| Compound | System | Theory | Einstein frequency along the stiffest axis (all other atoms fixed) [cm-1] | Second-highest vibrational wavenumber from the single-atom partial Hessian (all other atoms frozen) [cm-1] | Einstein wavenumber along the softest principal axis (all other atoms fixed) [cm-1] |
|---|---|---|---|---|---|
| 4H-silicon carbide | interstitial oxygen complexed with a scandium substitutional on silicon, 4H polytype, charge -3, Cs symmetry, atom: the defect's O, with 3 Si and 1 Sc as neighbours | DFT-r2SCAN | 671 | 636 | 613 |